{"compound": "Mg2BO3F", "space_group": "R-3c", "method": "HSE06", "elastic constant C33 [GPa]": 88.29, "elastic constant C44 [GPa]": 6.78, "VRH Poisson's ratio": 0.381}
{"compound": "RbDyO₂", "space_group": "#166", "method": "r2SCAN", "ΔE_f [eV atom⁻¹]": -2.9}
{"compound": "Zr₂Si", "space_group": "#62", "system": "+2.4% biaxial strain in (001), no Poisson relaxation", "method": "mBEEF", "calculated E_gap [eV]": 0.0, "experiment": "unstrained Zr2Si (tetragonal, I4/mcm): band gap = 0 eV (metallic, no gap)"}
{"compound": "SiGe3", "space_group": "I-42d", "method": "PET-OMat-S (machine-learned potential)", "cell volume per atom [Å^3/atom]": 23}
{"compound": "Mn₆PdPt₃Ni₄", "space_group": "#1", "method": "PBEsol", "remark": "not the ground state", "magnetization M [μ_B/atom]": 1.8}
{"compound": "Ca₂ZnAsSb", "space_group": "#36", "method": "PBEsol+D3", "harmonic average of the effective mass of holes over crystal directions [m_0]": 0.190}
{"compound": "Sr₅CaO₆", "space_group": "#12", "method": "r2SCAN", "ΔE_f [eV atom⁻¹]": -3.0}
{"compound": "MnBiO₄", "space_group": "#141", "system": "moments aligned in the same direction", "method": "r2SCAN", "magnetization M [μ_B/atom]": 0.3}